{"formula": "beta-Si₃N₄", "case": "Ta_Si center, charge +1, atom: N with 2 Si at 1.75 Å and 1 Ta at 1.92 Å, 1.9 Å from the defect", "xc": "r2SCAN meta-GGA", "net Bader charge on N in the ground state [e]": -1.99, "defect-induced change in the Bader charge on nitrogen [e]": 0.32}